Formula  Space group  System  Functional  Result
V1.5Fe1.5Se4  No. 12  configurationally random alloy  DFT (r2SCAN)  mean sizes of spin moments in atomic spheres (V) 1.71 μB; mean sizes of spin moments in atomic spheres (Fe) 3.38 μB; mean sizes of spin moments in atomic spheres (Se) 0.08 μB
Ba2V0.75Fe0.25O4  No. 14  configurationally random alloy  r²SCAN+U  mean sizes of spin moments in atomic spheres (Fe) 3.67 μB; mean sizes of spin moments in atomic spheres (V) 0.46 μB
CaFe2Cu2Al8  I4/mmm  random alloy  DFT (r2SCAN)  mean sizes of spin moments in atomic spheres (Fe) 2.04 μB
RuxTi1−xO2 (x = 0.75)  No. 136  configurationally random alloy  DFT (r2SCAN)  mean sizes of spin moments in atomic spheres (Ru) 0.90 μB
VxLa1−xPd3 (x = 0.25)  No. 221  configurationally random alloy  DFT (r2SCAN)  mean sizes of spin moments in atomic spheres (V) 1.97 μB
YTixMn1−xO3 (x = 0.75)  No. 62  configurationally random alloy  r²SCAN+U  mean sizes of spin moments in atomic spheres (Ti) 0.47 μB; mean sizes of spin moments in atomic spheres (Mn) 4.10 μB
MoxCr1−xTe2 (x = 0.875)  No. 194  configurationally random alloy  r²SCAN+rVV10  mean sizes of spin moments in atomic spheres (Cr) 2.50 μB; mean sizes of spin moments in atomic spheres (Mo) 0.12 μB
VxPd1−xF3 (x = 0.75)  No. 15  configurationally random alloy  r²SCAN+U  mean sizes of spin moments in atomic spheres (V) 1.31 μB; mean sizes of spin moments in atomic spheres (Pd) 1.21 μB
Sc0.75Hf0.25CoGe  Pnma  random alloy  DFT (r2SCAN)  mean sizes of spin moments in atomic spheres (Hf) 0.06 μB; mean sizes of spin moments in atomic spheres (Sc) 0.05 μB; mean sizes of spin moments in atomic spheres (Co) 0.94 μB
PdxIr1−xF4 (x = 0.25)  No. 43  configurationally random alloy  DFT (r2SCAN)  mean sizes of spin moments in atomic spheres (Ir) 0.49 μB; mean sizes of spin moments in atomic spheres (Pd) 0.20 μB; mean sizes of spin moments in atomic spheres (F) 0.06 μB
GdTixAl1−xO3 (x = 0.875)  No. 62  configurationally random alloy  r²SCAN+U  mean sizes of spin moments in atomic spheres (Gd) 6.83 μB; mean sizes of spin moments in atomic spheres (Ti) 0.66 μB
CdxCr1−xSe (x = 0.938)  No. 186  configurationally random alloy  r²SCAN+rVV10  mean sizes of spin moments in atomic spheres (Cr) 3.43 μB
MoxZr1−xSe2 (x = 0.75)  No. 160  configurationally random alloy  r²SCAN+rVV10  mean sizes of spin moments in atomic spheres (Mo) 0.13 μB
GdVxFe1−xO3 (x = 0.75)  No. 62  configurationally random alloy  r²SCAN+U  mean sizes of spin moments in atomic spheres (Gd) 6.85 μB; mean sizes of spin moments in atomic spheres (V) 1.45 μB; mean sizes of spin moments in atomic spheres (Fe) 3.93 μB
MnCrB  No. 140  configurationally random alloy  DFT (r2SCAN)  mean sizes of spin moments in atomic spheres (Mn) 1.89 μB; mean sizes of spin moments in atomic spheres (Cr) 1.05 μB
SrxCa1−xV3O7 (x = 0.75)  No. 62  configurationally random alloy  r²SCAN+U  mean sizes of spin moments in atomic spheres (V) 0.70 μB
Fe(Sn1−xZrx)2 (x = 0.25)  No. 140  configurationally random alloy  DFT (r2SCAN)  mean sizes of spin moments in atomic spheres (Fe) 2.44 μB
GdTi0.875Sc0.125O3  Pnma  random alloy  r²SCAN+U  mean sizes of spin moments in atomic spheres (Gd) 6.83 μB; mean sizes of spin moments in atomic spheres (Ti) 0.66 μB
SrV0.25Ru0.75O3  Pm-3m  random alloy  r²SCAN+U  mean sizes of spin moments in atomic spheres (Ru) 1.11 μB; mean sizes of spin moments in atomic spheres (V) 0.75 μB; mean sizes of spin moments in atomic spheres (O) 0.13 μB
In2V0.5Ti0.5O5  Pnma  random alloy  r²SCAN+U  mean sizes of spin moments in atomic spheres (V) 0.74 μB
NixZn1−xTiO3 (x = 0.375)  No. 148  configurationally random alloy  r²SCAN+U  mean sizes of spin moments in atomic spheres (Ni) 1.70 μB
Ca(VxSc1−x)2O4 (x = 0.75)  No. 14  configurationally random alloy  r²SCAN+U  mean sizes of spin moments in atomic spheres (V) 1.50 μB
PtxMo1−xS2 (x = 0.857)  No. 164  configurationally random alloy  r²SCAN+rVV10  mean sizes of spin moments in atomic spheres (Mo) 0.80 μB
GdAl0.875Sc0.125O3  Pnma  random alloy  DFT (r2SCAN)  mean sizes of spin moments in atomic spheres (Gd) 6.86 μB
VxGe1−xO2 (x = 0.125)  No. 136  configurationally random alloy  r²SCAN+U  mean sizes of spin moments in atomic spheres (V) 0.82 μB
NixFe1−xMoO4 (x = 0.25)  No. 13  configurationally random alloy  r²SCAN+U  mean sizes of spin moments in atomic spheres (Fe) 3.40 μB; mean sizes of spin moments in atomic spheres (Ni) 1.70 μB
Ca2Sr2IrO6  No. 167  configurationally random alloy  DFT (r2SCAN)  mean sizes of spin moments in atomic spheres (Ir) 0.46 μB; mean sizes of spin moments in atomic spheres (O) 0.05 μB
CrxMn1−xSi (x = 0.25)  No. 198  configurationally random alloy  DFT (r2SCAN)  mean sizes of spin moments in atomic spheres (Cr) 1.23 μB; mean sizes of spin moments in atomic spheres (Mn) 2.08 μB; mean sizes of spin moments in atomic spheres (Si) 0.10 μB
(GdxLa1−x)2CuO4 (x = 0.375)  No. 139  configurationally random alloy  DFT (r2SCAN)  mean sizes of spin moments in atomic spheres (Gd) 6.85 μB; mean sizes of spin moments in atomic spheres (Cu) 0.48 μB
Cr0.25Ti0.75B2  P6/mmm  random alloy  DFT (r2SCAN)  mean sizes of spin moments in atomic spheres (Cr) 1.82 μB
WxV1−xS2 (x = 0.85)  No. 160  configurationally random alloy  r²SCAN+rVV10  mean sizes of spin moments in atomic spheres (V) 0.22 μB
Lu1.5Bi0.5Ru2O7  Fd-3m  random alloy  DFT (r2SCAN)  mean sizes of spin moments in atomic spheres (Ru) 1.12 μB